Computed values

Within r2SCAN+rVV10, monoclinic Al1 H1 Mn1 O4 (space group #6) is found to have a formation energy per atom of -2.31 eV atom⁻¹.
monoclinic Ag1 Au1 O2 Pt1 (space group #10) was studied in r2SCAN meta-GGA, where its formation energy per atom equals -0.37 eV atom⁻¹.
Within r2SCAN meta-GGA, monoclinic O5 Sc3 (space group #14) is found to have a formation energy per atom of -3.51 eV atom⁻¹.
Within r2SCAN+U, tetragonal Cu4 O4 V1 (space group #119) is found to have a formation energy per atom of -1.04 eV atom⁻¹.
Within r2SCAN meta-GGA, orthorhombic Mg1 N2 Ta1 (space group #63) is found to have a formation energy per atom of -1.36 eV atom⁻¹.
Within r2SCAN meta-GGA, cubic Cu5 Ti1 (space group #216) is found to have a formation energy per atom of -0.01 eV atom⁻¹.
Within r2SCAN meta-GGA, tetragonal Mo1 N6 W2 (space group #141) is found to have a formation energy per atom of -0.24 eV atom⁻¹.
Within r2SCAN meta-GGA, monoclinic La1 N3 Sc2 (space group #6) is found to have a formation energy per atom of -1.89 eV atom⁻¹.
Within r2SCAN meta-GGA, Ti2VCoZnSi (space group P4/nmm) is found to have a formation energy per atom of -0.36 eV atom⁻¹.
Within r2SCAN meta-GGA, YMo2N5 (space group P21/c) is found to have a formation energy per atom of -0.72 eV atom⁻¹.
rhombohedral Ni2 S1 Se1 (space group #166) was studied in r2SCAN+rVV10, where its formation energy per atom equals -0.38 eV atom⁻¹.
Within r2SCAN+U, chalcocyanite (cupric sulfate) is found to have a formation energy per atom of -1.33 eV atom⁻¹. In the lab, it shows a formation enthalpy of -184.36 kcal/mol (chalcocyanite).
monoclinic Ni1 O3 Sr1 Zn1 (space group #12) was studied in r2SCAN+U, where its formation energy per atom equals -1.95 eV atom⁻¹.
Within HSE06 hybrid DFT, monoclinic Na2 S3 Zr1 (space group #12) is found to have a formation energy per atom of -1.63 eV atom⁻¹.
Within r2SCAN meta-GGA, NaTi2Ge2NOF18 (space group P21) is found to have a formation energy per atom of -2.81 eV atom⁻¹.
Within r2SCAN meta-GGA, monoclinic Ge3 Li1 Mg1 N5 (space group #14) (NM calculation) is found to have a formation energy per atom of -0.52 eV atom⁻¹.
Within r2SCAN meta-GGA, cubic Al3 Cu8 Sb1 Ti4 (space group #221) is found to have a formation energy per atom of -0.24 eV atom⁻¹.
orthorhombic Cu2 O5 Ru1 (space group #65) was studied in r2SCAN meta-GGA, where its formation energy per atom equals -0.79 eV atom⁻¹.
trigonal cobalt thiogallate (space group #164) was studied in r2SCAN+rVV10, where its formation energy per atom equals -0.70 eV atom⁻¹.
Within r2SCAN meta-GGA, Sr3La2Sb4 (space group Pc) is found to have a formation energy per atom of -1.37 eV atom⁻¹.
Mo5P3 (space group Amm2) was studied in r2SCAN+rVV10, where its formation energy per atom equals -0.45 eV atom⁻¹.
MgSn2Sb2 (space group C2) was studied in r2SCAN+rVV10, where its formation energy per atom equals -0.15 eV atom⁻¹.
CrB-type scandium monosilicide was studied in r2SCAN meta-GGA, where its formation energy per atom equals -0.87 eV atom⁻¹.
triclinic Cu3 O14 P4 Pd1 (space group #2) was studied in r2SCAN+rVV10, where its formation energy per atom equals -1.79 eV atom⁻¹.